HSE predicts that triclinic Cu4SiGeS6 [P1, #1] has a mixing enthalpy with respect to Cc Cu2SiS3 and Cc Cu2GeS3 of 0.492 meV per atom.